First-principles data

1. Hf2Mo3Al4 in Fmmm: r²SCAN magnitude of the Al quadrupole coupling constant 8.79 MHz, highest zero-field quadrupole resonance frequency of the Al nuclei 2.54 MHz
2. CaGe(SO4)3 in R3c: r²SCAN magnitude of the Ge quadrupole coupling constant 4.09 MHz, highest zero-field quadrupole resonance frequency of the Ge nuclei 0.682 MHz, main component Vzz of the EFG tensor at S -4.69 ×10²¹ V/m², EFG asymmetry (S) 0.28, magnitude of the S quadrupole coupling constant 7.87 MHz, highest zero-field quadrupole resonance frequency of the S nuclei 3.98 MHz
3. europium silver antimonide (EuAg4Sb2) in R-3m: r²SCAN magnitude of the Sb quadrupole coupling constant 57.7 MHz, highest zero-field quadrupole resonance frequency of the Sb nuclei 17.3 MHz
4. lanthanum magnesium iridium phosphide (La2MgIr4P3) in P-4m2: r²SCAN magnitude of the Mg quadrupole coupling constant 3.98 MHz, highest zero-field quadrupole resonance frequency of the Mg nuclei 1.19 MHz
5. Cs3Ru2OCl10 in I4/mmm: r²SCAN+rVV10 magnitude of the O quadrupole coupling constant 2.38 MHz, highest zero-field quadrupole resonance frequency of the O nuclei 0.715 MHz
6. cesium rubidium beryllium fluoride (CsRbBeF4) in P21/m: r²SCAN magnitude of the Rb quadrupole coupling constant 11.2 MHz, highest zero-field quadrupole resonance frequency of the Rb nuclei 5.61 MHz, main component Vzz of the EFG tensor at Be 0.107 ×10²¹ V/m², EFG asymmetry (Be) 0.26, magnitude of the Be quadrupole coupling constant 0.136 MHz, highest zero-field quadrupole resonance frequency of the Be nuclei 0.069 MHz
7. TiNiSn intermetallic in Pnma: r²SCAN magnitude of the Ni quadrupole coupling constant 7.36 MHz, highest zero-field quadrupole resonance frequency of the Ni nuclei 3.87 MHz, main component Vzz of the EFG tensor at Sn -3.95 ×10²¹ V/m², EFG asymmetry (Sn) 0.78
8. Bi4GeTe6S in P-3m1: r²SCAN+rVV10 magnitude of the S quadrupole coupling constant 0.577 MHz, highest zero-field quadrupole resonance frequency of the S nuclei 0.289 MHz
9. TiTa4Mo intermetallic in C2/m: r²SCAN magnitude of the Mo quadrupole coupling constant 2.10 MHz, highest zero-field quadrupole resonance frequency of the Mo nuclei 0.627 MHz
10. La2Ni2Ga3 intermetallic in C2/m: r²SCAN magnitude of the Ni quadrupole coupling constant 10.4 MHz, highest zero-field quadrupole resonance frequency of the Ni nuclei 5.23 MHz
11. CaCuF5 in P21/c: r²SCAN magnitude of the Cu quadrupole coupling constant 37.3 MHz, highest zero-field quadrupole resonance frequency of the Cu nuclei 18.6 MHz
12. RbMgHF2 in P4/mmm: r²SCAN magnitude of the Mg quadrupole coupling constant 1.11 MHz, highest zero-field quadrupole resonance frequency of the Mg nuclei 0.333 MHz, main component Vzz of the EFG tensor at H 0.46 ×10²¹ V/m², EFG asymmetry (H) 0.00, magnitude of the H quadrupole coupling constant 0.032 MHz, highest zero-field quadrupole resonance frequency of the H nuclei 0.024 MHz